Calculated properties

DFT-LDA run on ordered In0.5Ga0.5N (P-4m2) finished: mean atomic volume = 13.1 Å³/atom
PET-OMat-S (machine-learned potential) run on Ge4SSe2Te (Pmmm) finished: mean atomic volume = 23.2 Å³/atom
GGA-PBEsol run on TaTiWMo (Pmmn) finished: electronic DOS in a window of about ±0.2 eV centered on the Fermi energy = 0.990 states/eV per atom
DFT-LDA run on SiGe (P-3m1), +2.4% biaxial strain in the (11-20) plane finished: calculated electronic band gap = 0.00 eV; vs experiment: Si0.5Ge0.5 (alloy, amorphous): optical gap 1.45 eV (film, hydrogenated a-Si,Ge:H, about 50 at.% Ge, glow discharge, Tauc plot)
HSE run on PdS6TaV, two-dimensional crystal (remark: doubtful: this k-mesh is coarse for a metal) finished: workfunction = 5.77 eV
GGA-PBE run on O6PbSn2Sr (I-42m), uniaxial strain ε = +1% along [001] finished: calculated minimum direct band gap = 1.698 eV
DFT-LDA run on InGaSb2 (Cm) finished: mean atomic volume = 30.7 Å³/atom
GGA-PBE run on Nb2WMoSe8 (Pmm2) (remark: doubtful: it includes the strain energy of another functional's geometry) finished: E_f = -0.71 eV per atom